Computed values

ZnTcO3 [Pca21, no. 29] was studied in r2SCAN, where its largest site-resolved magnetic moment equals 1.59 Bohr magnetons, its magnetisation μ_0M equals 0.00 T and its energy change from FM to the most stable non-FM ordering equals -151 meV per magnetic atom.
Within r²SCAN+U+rVV10, Ta2VO6 [P42/mnm, no. 136] is found to have a computed bandgap energy of 0.82 eV.
Zn3Sn2P4Te [F222, no. 22] was studied in r²SCAN+rVV10, where its net magnetic moment μ equals 0.00 μB per atom.
When CuAlO2 (delafossite, R-3m) is measured, the thermal conductivity is 3.5 W/(m K) (298 K). 2H-CuAlO2 [P63/mmc] (temperature: 300) was studied in r2SCAN, where its phonon thermal conductivity along the c axis at 300 K from r2SCAN Boltzmann transport calculations equals 78.23 W/m·K and its κ_lat/α_linear (r2SCAN, 300 K) equals 9.74 MW/m.
Within r²SCAN+U, VOF [Pnma, no. 62] is found to have a largest site-resolved magnetic moment of 1.53 Bohr magnetons, a magnetisation μ_0M of 0.64 T and an energy change from FM to the most stable non-FM ordering of 4 meV per magnetic atom.
Within r2SCAN, FeCoGa [P-3m1, no. 164] is found to have a largest site-resolved magnetic moment of 2.96 Bohr magnetons, a magnetisation μ_0M of 1.27 T, a spin polarization ratio at the Fermi energy (absolute value) of 21 % and an energy change from FM to the most stable non-FM ordering of 51 meV per magnetic atom.
Co20Os2ZnB6 [Fm-3m] was studied in revTPSS, where its crystallographic density D_x equals 10.19 g/cm3 and its N(E_F) equals 0.68 per eV per atom.
Within r2SCAN, Cs4Sc2S5 [P-1] is found to have an incompressibility of 13 GPa.